With r2SCAN+rVV10 on r2SCAN geometries, we obtain for an extra La atom in amorphous Al2O3 (charge +1, Fermi level at mid-gap, mean over cells' lowest sites) (remark: not checked against measurements; a learned potential made the glass; charge or spin leaves the guest in some cells) a solution energy relative to bulk La of -1.42 eV and an insertion energy relative to an isolated La atom of -5.64 eV. Calculations on Au substituting for N in cubic titanium(III) nitride in Fm-3m, no. 225 (chemical potentials bounded by the elemental phases or spontaneous vacancy formation, competing compounds not considered) with PBEsol on r2SCAN geometries (remark: not checked against measurements) yield a defect formation energy of dissolved Au, Ti-rich chemical potentials, bulk Au reference of 5.42 eV and a defect formation energy of dissolved Au, N-rich chemical potentials, bulk Au reference of 7.96 eV. With PBEsol on r2SCAN geometries, we obtain for Ir substituting for Ti in tetragonal titanium trialuminide in I4/mmm, no. 139 (remark: not checked against measurements) a defect formation energy of dissolved Ir, chemical potentials fixed by bulk Ir and bulk Ti of 0.22 eV. With RPBE on rescaled r2SCAN geometries, we obtain for H bound to the Ru vacancy in tetragonal ruthenia in P4_2/mnm, no. 136 (Ru vacancy creation plus H insertion beside 1 O, chemical potentials set by H2 gas and pure ruthenium) (remark: not checked against measurements; run without spin, though r2SCAN would give the crystal moments; it has a very soft mode at the vacancy, so its vibrations are rough) a heat of solution with the ZPE correction calculated in r2SCAN of 1.40 eV. Calculations on one H2 molecule in organosilicate glass (SiCOH) in porous form (methyl:Si = 2:3, cell formula Si27C18O45H54) (most stable site in a single supercell, center 2.7 Å from the nearest unperturbed host atom, shortest guest–host distance d(H–H) = 2.56 Å) with r2SCAN+rVV10 (remark: not checked against measurements; the glass is a bond-switching model) yield an E_sol (vs. free gas, < 0 if bound) of -0.08 eV and a vibrational zero-point contribution to the solution energy E_sol of 0.05 eV. With PBEsol on rescaled r2SCAN geometries, we obtain for O trapped at a vacancy of C in WC in P-6m2 (O next to 6 W and 8 C, including the vacancy's formation, O taken from O2 gas, removed C referred to the pure element) (remark: not checked against measurements) a dissolution energy neglecting zero-point vibrations of -1.92 eV and a heat of solution with the ZPE correction calculated in r2SCAN of -1.89 eV. Calculations on one He atom in bond-switch-generated a-SiO2 of normal density (deepest energy well in a single cell, centered 3.07 Å from the closest atom of the undisturbed matrix, with a closest contact of 3.08 Å between He and O) with r2SCAN on r2SCAN+rVV10 geometries (remark: not checked against measurements; the glass is a bond-switching model) yield an E_sol (vs. free gas, < 0 if bound) of -0.01 eV. Calculations on an Rh atom inserted into amorphous HfSiO4 (total charge +2, EF halfway between the band edges, sample mean over cells with the metal at each cell's lowest-energy site) with r²SCAN (remark: not checked against measurements; a learned potential made the glass) yield a solution energy relative to bulk Rh of 2.84 eV and an insertion energy relative to an isolated Rh atom of -2.56 eV. Calculations on Co substituting for Ni in orthorhombic nickel monosilicide in Pnma, no. 62 (chemical potentials bounded by the elemental phases or spontaneous vacancy formation, competing compounds not considered) with PBEsol on r2SCAN geometries (remark: not checked against measurements) yield a defect formation energy of dissolved Co, Ni-rich chemical potentials, bulk Co reference of -0.21 eV and a defect formation energy of dissolved Co, Si-rich chemical potentials, bulk Co reference of -1.40 eV. Calculations on S bound to the Ni vacancy in cubic nickel monoaluminide in Pm-3m, no. 221 (S coordination: 8 Al + 6 Ni, incl. E_f of the Ni vacancy, μ_S from S2(g), μ_Ni from elemental Ni) with r²SCAN (remark: not checked against measurements) yield a dissolution energy neglecting zero-point vibrations of 2.06 eV and a dissolution energy including zero-point vibrational energy of 2.06 eV. Calculations on an interstitial La solute atom in hydrogenated amorphous silicon carbonitride SiCN:H (39% H) (total charge +2, EF halfway between the band edges, sample mean over cells with the metal at each cell's lowest-energy site) with DD-PBE0 on r2SCAN geometries (remark: not checked against measurements; the glass is a bond-switching model; the glass settled further in some cells) yield an insertion energy relative to an isolated La atom of -2.91 eV. Calculations on interstitial Cu in Ta5N6 in P63/mcm with r²SCAN (remark: not checked against measurements; the ideal crystal is unstable in this method) yield a solution energy of Cu relative to bulk Cu of 2.71 eV.